DFT results

[Boltzmann equation in r²SCAN+U] orthorhombic O₅SrV₂ (#59), temperature: 600 (remark: without scattering by spins): orientation-averaged phonon thermal conductivity at T = 600 K from r²SCAN+U Boltzmann transport calculations = 3.75 W/(m K), minimum over directions of the lattice thermal conductivity κl at 600 K from Boltzmann transport using r2SCAN with a Hubbard U correction = 2.38 W/(m K), κ_lat anisotropy ratio (max/min) at 600 K from BTE calculations using r2SCAN with a Hubbard U correction = 2.11
[Boltzmann equation in r²SCAN+U] ordered scheelite-type Bi₃FeMo₂O₁₂, temperature: 600 (remark: without scattering by spins): orientation-averaged phonon thermal conductivity at T = 600 K from r²SCAN+U Boltzmann transport calculations = 1.11 W/(m K), minimum over directions of the lattice thermal conductivity κl at 600 K from Boltzmann transport using r2SCAN with a Hubbard U correction = 0.93 W/(m K), κ_lat anisotropy ratio (max/min) at 600 K from BTE calculations using r2SCAN with a Hubbard U correction = 1.42
[Boltzmann equation in r²SCAN+U] orthorhombic NiO₃Te (#62), temperature: 600 (remark: without scattering by spins): orientation-averaged phonon thermal conductivity at T = 600 K from r²SCAN+U Boltzmann transport calculations = 2.44 W/(m K), minimum over directions of the lattice thermal conductivity κl at 600 K from Boltzmann transport using r2SCAN with a Hubbard U correction = 2.30 W/(m K), κ_lat anisotropy ratio (max/min) at 600 K from BTE calculations using r2SCAN with a Hubbard U correction = 1.17